Computed values

According to DFT-r2SCAN, ZnScInF6 (P312, No. 149) has a VB1–VB2 splitting of 2.26 eV. According to r²SCAN+rVV10, C8H4BrNO3 (Pna2_1, No. 33) has a VB1–VB2 splitting of 0.00 eV. According to r²SCAN+rVV10, C7H5NO5 (P-1, No. 2) has a VB1–VB2 splitting of 0.04 eV. At the DFT-r2SCAN level, AuTeO4 (C2/m, No. 12) shows a VB1–VB2 splitting of 0.73 eV. At the r²SCAN+rVV10 level, Ca4PSe2Br (P2/m) shows a VB1–VB2 splitting of 0.13 eV. At the r²SCAN+rVV10 level, LiNbCl6 (R-3, No. 148) shows a VB1–VB2 splitting of 0.00 eV. At the r²SCAN+rVV10 level, Li2CaThCl8 (P-1, No. 2) shows a VB1–VB2 splitting of 0.09 eV. According to DFT-r2SCAN, NaPO3 (P-1, No. 2) has a VB1–VB2 splitting of 0.00 eV. According to r²SCAN+rVV10, BiCu2GaSe4 (I-42m) has a VB1–VB2 splitting of 0.47 eV. According to r²SCAN+rVV10, C12H18O5 (Pc, No. 7) has a VB1–VB2 splitting of 0.00 eV. At the r²SCAN+rVV10 level, C16H13BrN4O4S (P-1) shows a VB1–VB2 splitting of 0.02 eV. At the r²SCAN+rVV10 level, C14H21BrO3 (P2_1, No. 4) shows a VB1–VB2 splitting of 0.01 eV. According to r²SCAN+rVV10, ordered Cs1.5K0.5AuH3 (P-3m1, No. 164) has a VB1–VB2 splitting of 0.35 eV. At the DFT-r2SCAN level, TlRaIO6 (P312) shows a VB1–VB2 splitting of 0.00 eV. According to r²SCAN+rVV10, Cs2GeI2Br2 (I4/mmm, No. 139) has a VB1–VB2 splitting of 1.23 eV. At the DFT-r2SCAN level, K2PtTe3O12 (R-3m, No. 166) shows a VB1–VB2 splitting of 0.00 eV. According to r²SCAN+rVV10, C2O2Cl4 (P2_1/c, No. 14) has a VB1–VB2 splitting of 0.00 eV. At the r²SCAN+rVV10 level, ordered Rb0.75Na0.25Br (Cmmm, No. 65) shows a VB1–VB2 splitting of 0.00 eV. At the r²SCAN+rVV10 level, C20H18N2O8 (P-1) shows a VB1–VB2 splitting of 0.00 eV. At the r²SCAN+rVV10 level, Sc(OH)Br2·5H2O (P-1, No. 2) shows a VB1–VB2 splitting of 0.20 eV. At the r²SCAN+rVV10 level, C19H13ClN2O2 (P-1, No. 2) shows a VB1–VB2 splitting of 0.05 eV. According to DFT-r2SCAN, BaCaGe (P4/nmm) has a VB1–VB2 splitting of 0.00 eV. According to DFT-r2SCAN, Ag4SeS (P4mm) has a VB1–VB2 splitting of 0.00 eV. At the r²SCAN+rVV10 level, Rb2SmHoTe4 (P2/m, No. 10) shows a VB1–VB2 splitting of 0.00 eV.